Calculated properties

According to r2SCAN with HSE06 band edges, Mo on Ta's site in BaTa2O6 (space group P-31m) (in the growth that favours it most) (remark: further charges may be stable) has a defect formation energy at the valence band maximum (q = 0) of 0.88 eV. According to r²SCAN, K4AuO4 (space group I4/m) has a size of the Au NMR quadrupolar coupling CQ of 120 MHz and a highest ν_NQR(Au) of 59.9 MHz. At the HSE06 with spin–orbit coupling level, hexagonal N2SeZr2 (space group P63/mmc, No. 194) shows a Seebeck coefficient Sa of the undoped material at 600 K of -285 μV K⁻¹, a Seebeck coefficient Sa of the undoped material at 900 K of -213 μV K⁻¹, a c-axis Seebeck coefficient αc (undoped, T = 600 K) of 25 μV K⁻¹ and a c-axis Seebeck coefficient αc (undoped, T = 900 K) of -75 μV K⁻¹. At the r2SCAN+rVV10 level, AgBiAuSe3 (space group P21/m) shows a principal EFG component Vzz at the Ag site of -4.36 ×10²¹ V/m² and an EFG asymmetry parameter η at the Bi site of 0.06. At the r²SCAN level, orthorhombic In9Pt4Sc11 (space group Cmmm, No. 65) shows a principal EFG component Vzz at the Pt site of 24.6 ×10²¹ V/m² and an EFG asymmetry parameter η at the Pt site of 0.58. At the HSE06 with spin–orbit coupling level, tetragonal Ba4BiOP (space group I4mm, No. 107) shows an intrinsic thermopower at 300 K with a scattering rate proportional to the density of states of -216 μV K⁻¹. At the r²SCAN level, the Mössbauer hyperfine parameters of 197Au in triclinic Ag9AuPd2 (space group P-1, No. 2) shows a Mössbauer quadrupole splitting of gold of -0.77 mm/s, a principal EFG component Vzz at the Au site of -7.17 ×10²¹ V/m² and an EFG asymmetry parameter η at the Au site of 0.20. According to r²SCAN, the Mössbauer hyperfine parameters of 197Au in orthorhombic AuPtRhSc (space group Pmmm, No. 47) has a Mössbauer quadrupole splitting of gold of -1.06 mm/s, a principal EFG component Vzz at the Au site of -10.0 ×10²¹ V/m² and an EFG asymmetry parameter η at the Au site of 0.07. According to r²SCAN, orthorhombic Ag3CrF7 (space group Cmmm, No. 65) has a TC of 48 K, a mean-field transition temperature TMF of 56 K and a paramagnetic Curie temperature θp of 56 K. At the r2SCAN with spin–orbit coupling level, tetragonal AsMnO8Y2 (space group I-4m2, No. 119) shows a magnetocrystalline anisotropy constant of 0.047 MJ/m³ and a magnetic anisotropy energy (MAE) of 0.046 meV per magnetic atom. At the r²SCAN level, orthorhombic IrMg2RuSn4 (space group Amm2, No. 38) shows a size of the Ir NMR quadrupolar coupling CQ of 161 MHz and a highest ν_NQR(Ir) of 80.8 MHz. According to HSE06 with spin–orbit coupling, hole-type charge carriers in orthorhombic calcium zirconate has a max. power factor/τ (T = 300 K) of 18 ×10¹⁰ W/(m K² s) and a max. power factor/τ (T = 600 K) of 36 ×10¹⁰ W/(m K² s). According to r²SCAN, Sr2Pd4AuSn3 (space group P-4m2) has a C44 of 10.1 GPa. According to r2SCAN+U, Eu3Ag2 (space group P4/mbm) has a paramagnetic Curie temperature θp of 107 K. At the r²SCAN level, rhombohedral AuBaPd2 (space group R-3m, No. 166) shows a visible light transmittance of a 10 nm film of 38 %. According to r2SCAN+rVV10, the Be(0001)–MoSi2(110) (molybdenum disilicide type) interface has a contact angle (CA) of 56 deg.